Calculated properties

- FeIrB₂O₆ (R3̄): a learned potential, on a structure that the potential relaxed and DFT didn't volume of the MLFF-optimized structure without DFT optimization 8.99 Å³/atom, ΔEf with both energy and relaxation from an ML potential instead of DFT -1.959 eV atom⁻¹, energy relative to competing phases from a machine-learning potential, on a geometry optimized with the potential but not with DFT 28 meV/atom
- PtGaAl (F4̄3m): r2SCAN meta-GGA elastic shear modulus 31.8 GPa, Young's modulus (Y) 88.8 GPa
- HfWC2 (P63/mmc): r2SCAN meta-GGA ΔE vs. competing phases 18 meV/atom, D(EF) 0.03 per eV per atom
- La₂Pt(0 1 0) surface (Pnma): r2SCAN meta-GGA γ_surf 0.8 J/m2
- Mg₁₂C₁₅H₁₆Br₂₄ (P3): r2SCAN meta-GGA magnetic moment per atom 0.0 Bohr magnetons per atom
- KNbW₆S₁₄ (P6̄): HSE06 hybrid DFT theoretical Eg^SOC 1.99 eV
- Mg₂TiVRh₄ (Fd3̄m): DFT (PBEsol) magnetic moment per atom 0.0 Bohr magnetons per atom
- Hf₃TaNi₄GaSn₃ (P4̄2m), neutral nickel vacancy defect, Ni-rich regime: r2SCAN meta-GGA formation energy 2.5 eV
- ordered Zn₂PBr₀.₅Cl₀.₅ (I4̄2m), face: (0 0 1): r2SCAN+rVV10 area fraction of {001} facets in the Wulff shape 20 %
- Sr₃MgZrO₆ (R3̄c): HSE06 hybrid DFT theoretical Eg^dir 5.73 eV
- LiScPd2 (Fm-3m): r2SCAN meta-GGA formation energy -0.7 eV atom⁻¹
- ScCrV3MoO9 (P-3): HSE06 hybrid DFT theoretical Eg 2.1 eV
- Li2In2GeSe6 (Cc), (010) surface: r2SCAN+rVV10 γ_surf 0.5 J/m2
- YAgF₄ (Cm): r2SCAN meta-GGA V/N 13 Å³/atom
- HfIrGa₅ (P4/mmm): r2SCAN meta-GGA magnetic moment per atom 0.0 Bohr magnetons per atom
- Rh₂Ir₂Si₃As(1 0 0) surface (P2₁/c): r2SCAN meta-GGA (remark: on (100), O next to As, H to Rh) ΔE‡_diss(H₂O*, r²SCAN) 1.49 eV, r2SCAN H₂O(g) dissociative chemisorption barrier 1.19 eV, r2SCAN dissociative adsorption energy of H₂O (adjacent fragments) 0.12 eV, ETS for H₂O dissociation in r2SCAN 1.19 eV
- Al35VN36 (P3m1): r2SCAN meta-GGA compression modulus 209 GPa
- Hf₂BN(0001) surface (P6₃/mmc): r2SCAN meta-GGA WF 4.8 eV
- Na₄Fe₅Ge₄Si₃O₂₄ (P1): r2SCAN+U V/N 11 Å³/atom
- InRhO₄ (P2₁/c): r2SCAN meta-GGA V/N 12 Å³/atom
- Y3W2SbO12 (P2), (110) surface: r2SCAN meta-GGA γ_surf 0.9 J/m2
- ordered Ag₅Ga₀.₅Al₂.₅F₁₄ (P4/m): HSE06 hybrid DFT theoretical Eg^dir 3.80 eV, theoretical Eg^SOC 3.73 eV
- CoGe (P-62m), (20-21) surface, no spin: r2SCAN meta-GGA γ_surf 1.7 J/m2
- HfNbC (P3m1): r2SCAN meta-GGA (remark: the magnetic order is undecided) magnetic moment per atom 0.2 Bohr magnetons per atom